Computed values

formula	symmetry	system	theory	remark	result	expt.
AlIn3ScN5	R3m	-	DFT (r2SCAN)	-	calculated Eg^dir 0.834 eV	-
Li3BiSe4	Cmmm	-	hybrid DFT (HSE06)	-	lowest zone-center optical phonon frequency (negative if imaginary) 25.14 cm^-1	-
B3 BeS	-	(110) in-plane biaxial strain of -2%	GLLB-SC	-	calculated Eg^dir 7.173 eV	-
SnPtBa	P-6m2	-	HSEsol	-	average volume per atom 28.7 Å³ per atom	-
LaLiSe2	P-3m1	-	DFT (PBEsol)	-	total (electronic + ionic) dielectric constant 29.4	-
Ag2MgSiS4	I-4	-	DFT (r2SCAN)	without LO-TO splitting	highest Γ-point phonon frequency 497 cm^-1	-
Ca2CuZn6	P-3m1	-	DFT (PBEsol)	-	lowest zone-center optical phonon frequency (negative if imaginary) 78.33 cm^-1; phonon-induced electrical resistivity parallel to the basal plane at 300 K 22.47 μΩ cm; ρph(300 K) along c 26.11 μΩ cm; electron-phonon coupling parameter 0.627; mean free path of electrons at 300 K 5.599 nm	-
Cd3SeSTe	C2221	-	SevenNet-l3i5+D3(BJ) (machine-learned potential)	-	K0 49 GPa	-
Zn2Cd2Mg2TeSe5	Pm	-	r²SCAN-L	doubtful: it includes the strain energy of another functional's geometry	mixing energy relative to MgCdZnTe3 and MgCdZnSe3 in the R3m structure 28.87 meV atom⁻¹	-
HfSc2PbO6	R3	-	DFT (r2SCAN)	-	calculated Eg^dir 3.584 eV	-
PbSi5C6	P31m	-	DFT (PBEsol)	-	total (electronic + ionic) dielectric constant 12.5	-
MgCd2S2Se	P1	-	PET-OMAD-S (machine-learned potential)	-	lowest zone-center optical phonon frequency (negative if imaginary) 49.91 cm^-1	-
GaCuSe2	P4_2/m	-	DD-PBE0	-	calculated E_gap 3.04 eV	GaCuSe2 (I-42d): band gap = 1.63 eV
Ir2RuNb	P4/mmm	-	HISS+SOC	-	calculated E_gap 0.00 eV	-
Ir3Ti2La	P4/mmm	-	SevenNet-l3i5 (machine-learned potential)	without LO-TO splitting	highest Γ-point phonon frequency 265 cm^-1	-
AuTa	P4/nmm	-	DFT (r2SCAN)	-	resistivity–mean free path product in the basal plane 7.356 10⁻¹⁶ Ω m²; c-axis resistivity scaling figure of merit (ρ0λ) 18.24 10⁻¹⁶ Ω m²	-